Cr3AgSe8 (space group C2/m), moments aligned ferromagnetically by HSEsol -> magnetic moment 0.30 μB/atom
ordered Mn2Ga0.5Al0.5N (space group P-6m2) by optPBE-vdW -> magnetic moment 0.83 μB/atom
MoAu3Te4 (space group P-43m), cell parameters taken from MoCu3Te4 by r²SCAN -> magnetic moment 0.12 μB/atom
MnFeGe (space group Pmmn), at 8 GPa by DFT-LDA -> magnetic moment 1.52 μB/atom
wolframite nickel tungstate, 8 GPa by PBEsol+SOC -> magnetic moment 0.33 μB/atom
Fe3Ni (space group Immm), 2 GPa by optB88-vdW -> magnetic moment 2.01 μB/atom
Mn3P4 (space group Immm) by r²SCAN -> magnetic moment 0.69 μB/atom
RhPtNiGa (space group F-43m) by r²SCAN -> magnetic moment 0.29 μB/atom
FeRh2Ge (space group I4/mmm), spin spiral, turn angle 120° by GGA-PBEsol -> magnetic moment 0.00 μB/atom [expt.: FeRh2Ge (L21 type, tetragonally distorted, I4/mmm): saturation moment per atom 0.547 μB (77 K, in 3 kOe field, may be unsaturated)]
MgFe2O3 (space group Immm) by r²SCAN -> magnetic moment 1.33 μB/atom
KGdTe2 (space group R-3m), uniaxially strained by +1.5% along [1-100] by HSE -> magnetic moment 1.75 μB/atom
GdSc2ZnN (space group P4/mmm), 5 GPa by LDA+U -> magnetic moment 1.48 μB/atom
TiCr2S6 (space group C2/m), -1.5% uniaxial strain along [010] by r²SCAN+SOC -> magnetic moment 0.49 μB/atom
Tb3ZrP4 (space group Cmmm) by HSE -> magnetic moment 2.25 μB/atom
Ir3Co (space group I4/mmm), uniaxially strained by +1% along [001] by DFT-LDA -> magnetic moment 0.00 μB/atom
NbVBr6 (space group P-31m), cell parameters taken from NbVI6 by rev-vdW-DF2 -> magnetic moment 0.37 μB/atom